Calculated properties

Task: estimate the r2SCAN+rVV10 result for an Al atom (bonded to C and 2 Cl, and to O of the surface) of intact adsorbed AlMeCl2 on α-cristobalite SiO2 (101) with a trimethylsiloxy grafting density of 2.4 nm⁻² and a surface OH density of 2.4 nm⁻² (at a coverage of 0.61/nm²) (remark: one of several forms of this termination).
Answer: bond length d(Al-C) 1.94 Å, shortest Al–Cl bond length 2.13 Å, Al-Cl bond length (max) 2.15 Å, adsorbate–substrate bond distance d(Al–O) 1.92 Å and z coordinate relative to the highest non-hydrogen atom of the slab without adsorbate -1.7 Å